Simulation summary

At the PBEsol level, a BaSrHgAs2(11-20) slab [P3m1, trigonal] (film thickness 6.9 Å) shows an average nearest-neighbor distance ⟨d_NN⟩ of 2.867 Å, a geometric slab thickness excluding atomic radii of 6.034 Å and a shortest interatomic distance of 2.521 Å.
At the PBE level, a (111)-oriented film of LaBi3 (thickness ~9 Å, In replacing the outermost Bi atoms) shows an average nearest-neighbor distance ⟨d_NN⟩ of 3.309 Å, an out-of-plane distance between the outermost atoms of 5.735 Å and a d_NN between a substituted site and the rest of the film of 3.485 Å.